crystal  symmetry  functional  ΔH_mix relative to BaAl₂S₄ (P4/nbm) and PbAl₂S₄ (P4/nbm) [meV/atom]
BaPbAl₄S₈  No. 89  PBEsol  4.023